Calculated properties

1. tetragonal germania: GW (G0W0 from PBE) theoretical smallest direct gap 3.630 eV; vs lab value: band gap 4.68 eV (rutile)
2. Co2PtAl3 (P4/mmm): rev-vdW-DF2 formation energy -0.72 eV/atom
3. MnTa₂ (I4/mmm, no. 139): HSE06 (remark: without LO-TO splitting) highest zone-center phonon frequency 282 cm-1
4. Ca2HfFeO6 (Fm-3m), on the lattice of Ba2HfFeO6: WC net magnetic moment 0.20 μB/atom